{"compound": "hydroxylated α-Al2O3(0001) (15.3 bridging OH/nm²)", "system": "C atom (in a molecule with no bond to the surface; bonded to 2 N) of intact adsorbed 1,3-dimethylimidazol-2-ylidene, 0.73 nm⁻² coverage", "method": "r2SCAN+rVV10", "internuclear distance of the carbon-nitrogen bond [Å]": 1.36, "vertical distance above the highest heavy atom of the adsorbate-free surface [Å]": 2.7}